HgSeTe3Zn3 (R3m) (under an applied pressure of 3 GPa) was studied in PET-MAD-S 1.6 (machine-learned potential), where its softest optical mode frequency at q = 0 (negative if unstable) equals 19.68 cm^-1.

InPt2Te3 (P-3m1) was studied in LDA, where its softest optical mode frequency at q = 0 (negative if unstable) equals 63.11 cm^-1.

Br3K2Na (I4/mmm) was studied in PET-MAD-S 1.6 (machine-learned potential), where its softest optical mode frequency at q = 0 (negative if unstable) equals 34.64 cm^-1.

Within r²SCAN+D3(BJ), MoS4Zr (Pmmn) (+1.2% strain applied along the [100] axis) is found to have a softest optical mode frequency at q = 0 (negative if unstable) of 25.96 cm^-1.

Within PBEsol, MgPd6Sr (P4/mmm) is found to have a softest optical mode frequency at q = 0 (negative if unstable) of 76.34 cm^-1, a ρab (phonon-limited, 300 K) of 18.86 uOhm cm, a 300 K lattice-scattering resistivity along c of 17.73 uOhm cm, an electron-phonon interaction constant lambda of 0.266 and a 300 K electron mean free path of 10.22 nm.

Within r2SCAN, Ge2W (I4/mmm) (biaxially strained by +2% in the (001) plane, cell otherwise fixed) is found to have a softest optical mode frequency at q = 0 (negative if unstable) of 147.8 cm^-1.

Within PBEsol, AlCuS4Sn (I-4) is found to have a softest optical mode frequency at q = 0 (negative if unstable) of 90.22 cm^-1.

Co3Fe (R-3m) was studied in PBEsol, where its softest optical mode frequency at q = 0 (negative if unstable) equals 101.3 cm^-1.

Within PBEsol, Au5Pd (Cmmm) is found to have a softest optical mode frequency at q = 0 (negative if unstable) of 78.73 cm^-1.

Within PBEsol, BeTe4Zn3 (P3m1) is found to have a softest optical mode frequency at q = 0 (negative if unstable) of 35.37 cm^-1, a lattice thermal conductivity at 300 K, averaged over x, y and z of 14.94 W/(m·K), a phonon thermal conductivity perpendicular to the c-axis at 300 K of 16.11 W/(m·K), a lattice thermal conductivity in the c direction at 300 K of 12.60 W/(m·K) and an isotopically pure lattice thermal conductivity κ_pure at 300 K, averaged over x, y and z of 15.57 W/(m·K).

Within r²SCAN+D4, AcClS (F-43m) is found to have a softest optical mode frequency at q = 0 (negative if unstable) of 155.6 cm^-1, an average high-frequency dielectric constant of 4.348, a polarization-averaged long-wavelength refractive index of 2.085 and an optical anisotropy Δn (ne − no) of 0.000.

Ca2H2Se (I4/mmm) was studied in r2SCAN, where its softest optical mode frequency at q = 0 (negative if unstable) equals 116.1 cm^-1, its average high-frequency dielectric constant equals 5.017, its polarization-averaged long-wavelength refractive index equals 2.240 and its optical anisotropy Δn (ne − no) equals 0.002.

Al3In4P4Sb3 (R3m) was studied in PBEsol, where its softest optical mode frequency at q = 0 (negative if unstable) equals 25.22 cm^-1, its lattice thermal conductivity at 300 K, averaged over x, y and z equals 9.440 W/(m·K), its phonon thermal conductivity perpendicular to the c-axis at 300 K equals 11.54 W/(m·K) and its isotopically pure lattice thermal conductivity κ_pure at 300 K, averaged over x, y and z equals 9.493 W/(m·K).

Within PET-MAD-S 1.6 (machine-learned potential), ordered Ga0.8Al0.2 (C2/m) is found to have a softest optical mode frequency at q = 0 (negative if unstable) of 49.51 cm^-1.

Within r2SCAN, orthorhombic BCr ([100]–[010] shear strain: +3.6%) is found to have a softest optical mode frequency at q = 0 (negative if unstable) of 285.2 cm^-1.

AsBe4Na4P3 (I4mm) (under an applied pressure of 9 GPa) was studied in r²SCAN+D4, where its softest optical mode frequency at q = 0 (negative if unstable) equals 153.8 cm^-1, its average high-frequency dielectric constant equals 6.835 and its polarization-averaged long-wavelength refractive index equals 2.614.

Within PET-MAD-S 1.6 (machine-learned potential), HfPd2Mg (P63/mmc) is found to have a softest optical mode frequency at q = 0 (negative if unstable) of 68.88 cm^-1.

Se6SnTiZr (R3) was studied in rVV10, where its softest optical mode frequency at q = 0 (negative if unstable) equals 38.43 cm^-1.

FHO (P2_12_12_1) was studied in PET-OMat-S+D3(BJ) (machine-learned potential), where its softest optical mode frequency at q = 0 (negative if unstable) equals 63.73 cm^-1.

Al5As2P2Sb (Imm2) (under an applied pressure of 6 GPa) was studied in PBEsol, where its softest optical mode frequency at q = 0 (negative if unstable) equals 46.37 cm^-1, its lattice thermal conductivity at 300 K, averaged over x, y and z equals 16.44 W/(m·K) and its isotopically pure lattice thermal conductivity κ_pure at 300 K, averaged over x, y and z equals 16.52 W/(m·K).

Heusler Au2HfIn was studied in HISS, where its softest optical mode frequency at q = 0 (negative if unstable) equals 85.93 cm^-1.

Within PBEsol, rock-salt BaO (biaxial ε∥ = +0.5%, (001) plane) (remark: doubtful: two programs disagree under PBEsol) is found to have a softest optical mode frequency at q = 0 (negative if unstable) of 80.09 cm^-1.

S3SiTl (P-31m) (biaxially strained by +1.5% in the (0001) plane, cell otherwise fixed) was studied in rVV10, where its softest optical mode frequency at q = 0 (negative if unstable) equals 23.74 cm^-1.

Within r2SCAN, CdPbSe2 (R3m) (constrained to the HgCdSe2 lattice) is found to have a softest optical mode frequency at q = 0 (negative if unstable) of -41.24 cm^-1.

chalcopyrite CuGaTe2 (+3% strain applied along the [110] axis) was studied in MACE-MPA-0+D3(BJ) (machine-learned potential), where its softest optical mode frequency at q = 0 (negative if unstable) equals 57.11 cm^-1.

BrGaI2 (Cm) was studied in rVV10, where its softest optical mode frequency at q = 0 (negative if unstable) equals 34.37 cm^-1.

Ti2AlN (P63/mmc) (+1% biaxial strain in the (0001) plane) was studied in HSE06, where its softest optical mode frequency at q = 0 (negative if unstable) equals 110.3 cm^-1.

ordered GaP0.8Sb0.2 (R3m) was studied in r2SCAN, where its softest optical mode frequency at q = 0 (negative if unstable) equals 44.23 cm^-1.

Within PET-OMAD-S (machine-learned potential), MoSiTa (P-62m) is found to have a softest optical mode frequency at q = 0 (negative if unstable) of 85.28 cm^-1.

Within PBEsol, β-HfMo2O8 (C2/c) (biaxially strained by +2% in the (001) plane, cell otherwise fixed) is found to have a softest optical mode frequency at q = 0 (negative if unstable) of 69.03 cm^-1.

Mg3ScGaO6 (R3m) was studied in PBEsol, where its softest optical mode frequency at q = 0 (negative if unstable) equals 74.55 cm^-1, its average high-frequency dielectric constant equals 3.629, its polarization-averaged long-wavelength refractive index equals 1.905 and its optical anisotropy Δn (ne − no) equals -0.061.

HgPd2Pt2 (Immm) was studied in PBEsol, where its softest optical mode frequency at q = 0 (negative if unstable) equals 63.39 cm^-1.